At the rMS-RPBEl level, the (10-10) surface of Hf6PtTe2 in P-62m (6.6 Å film) (remark: doubtful: it includes the strain energy of another functional's geometry) shows a surface energy of 1.26 J/m².

At the r2SCAN+SOC level, the (0001) surface of Hf2Se in P63/mmc (12.2 Å film) shows a density of states within about 0.2 eV of the Fermi level of 1.280 states/eV per atom.

At the DFT-PBEsol level, a neutral Zn-on-W antisite in WRu2Zn in Fm-3m (32-atom cell) shows a density of states within about 0.4 eV of the Fermi level of 0.404 states/eV per atom.

At the DFT-PBEsol level, a nanosheet of IrCo3Te8 in C2/m (1-layer slab) shows a work function of 4.74 eV.

At the DFT-PBEsol level, Ir4Ni (100) in I4/m (14.9-Å-thick slab) shows a surface energy of 3.56 J/m².

At the hybrid DFT (HSE06) level, ruthenium monoboride (110) in I41md (4.0-Å-thick slab) shows an ionization energy of 5.07 eV.

At the hybrid DFT (HSE06) level, a substitutional Pt impurity at the Ti site in Ti2Ag in I4/mmm (1/18 substitution) shows a substitution energy of -0.65 eV.

At the DFT-PBEsol level, VMnAl2 in F-43m shows a formation energy of -0.26 eV per atom.

At the HISS+SOC level, AuAgIn in I4mm shows a calculated band gap of 0.00 eV.

According to DFT-PBEsol, Sr2PdCuAs2 (11-20) in P-6m2 (8.4-Å-thick slab) has a surface energy of 1.04 J/m².

At the r2SCAN-L level, a neutral Ga monovacancy (3-fold site) in Sr5Ga9 in C2/m (42-atom supercell, Sr-rich conditions) (remark: doubtful: it includes the strain energy of another functional's geometry) shows a formation energy of 1.04 eV.

At the PET-OMat-S (machine-learned potential) level, a substitutional Nb impurity at the Mo site (site 1 of 3) in TiMo3Al12 in Cm (1/6 substitution) shows a substitution energy of -0.20 eV.

At the MACE-MPA-0 (machine-learned potential) level, the (110) surface of NaSrAs in F-43m (15.1 Å film) shows a surface energy of 0.51 J/m².

At the DFT (r2SCAN) level, a (10-10) film of CsBr (about 13 Å thick, with Rb for the outermost Cs) shows an electron affinity of 0.75 eV.

At the r2SCAN+D3(BJ) level, CaMo2O4 in Cmcm shows a density of states within about 0.4 eV of the Fermi level of 0.279 states/eV per atom.

At the DFT (r2SCAN) level, a neutral I monovacancy in cesium calcium iodide in R-3c (30-site supercell, all Δμ = 0 relative to the elemental phases) shows a formation energy of 3.89 eV.

According to DFT (r2SCAN), Mg4RhAg in P4/mmm has a density of states within about 0.4 eV of the Fermi level of 0.275 states/eV per atom.

According to DFT (LDA), the (100) surface of Sc2MoSi2 in P4/mbm (10.0 Å film) has a density of states within about 0.2 eV of the Fermi level of 0.826 states/eV per atom.

At the DFT-PBEsol level, a substitutional Sn impurity at the As site (9-fold site) in SrRh6As4 in P-6m2 (1/12 substitution) shows a density of states within about 0.4 eV of the Fermi level of 0.483 states/eV per atom.

At the OFR2 level, a neutral Fe vacancy in FeAlSi in I4mm (27-atom cell, from the pure elements) (remark: doubtful: it includes the strain energy of another functional's geometry) shows a formation energy of 2.14 eV.

At the DFT-PBEsol level, PtAu2 in P-3m1 shows a lattice constant a of 2.827 Å and a lattice constant c of 7.035 Å.

According to optB88-vdW, NbV2Mo (110) in P4/mmm (6.5-Å-thick slab) (remark: doubtful: it includes the strain energy of another functional's geometry) has a surface energy of 2.62 J/m².

At the sX-LDA level, FrSeO2F (010) in P21/m (16.5-Å-thick slab) shows a calculated smallest direct gap of 4.838 eV.

According to DFT-PBEsol, Rb2MgClBr3 in Immm has a formation energy of -1.85 eV per atom.

According to r2SCAN+SOC, CaRuGa2 (100) in Pnma (11.0-Å-thick slab) has a work function of 4.11 eV.

At the hybrid DFT (HSE06) level, a substitutional Zn impurity at the Al site in Sr3ZrAl2O9 in P-3m1 (1/4 substitution) shows a substitution energy of 7.36 eV.

At the DFT (r2SCAN) level, a substitutional Al impurity at the Zn site (site 2 of 2) in MgBe2Zn2S5 in R3m (1/6 substitution) (remark: doubtful) shows a net spin moment of the cell of 0.000 μB and a largest spin moment on one atom of 0.000 μB.

According to hybrid DFT (HSE06), a neutral Sb self-interstitial in Ga5As4Sb in I-4 (cell size N_atoms = 40) has a calculated widest gap near the Fermi level of 0.548 eV and a calculated gap between filled and empty levels of 0.000 eV.

According to hybrid DFT (HSE06), Zr3IrNi2Zn3 in P-62m has a density of states within about 0.4 eV of the Fermi level of 0.542 states/eV per atom.

At the evGW0@r2SCAN level, SrGe2O5 in P-1 shows an onset of strong absorption (10 per μm) of 6.127 eV, a reflectance at 589 nm of 8.919 %, a refractive index at 589 nm of 1.852, an extinction coefficient at 589 nm of 0.000, a refractive index at 193 nm of 2.176 and an extinction coefficient at 193 nm of 0.201.

At the PBEsol+DMFT level, a substitutional Ta impurity at the Sn site in manganese distannide in I4/mcm (1/16 substitution) shows a largest lasting moment of a d shell in the paramagnet of 3.113 μB and a largest instantaneous moment of a d shell of 3.360 μB.

According to DFT-PBEsol, ZrTi2Ir in Ama2 has a volume of 16.6 Å³ per atom.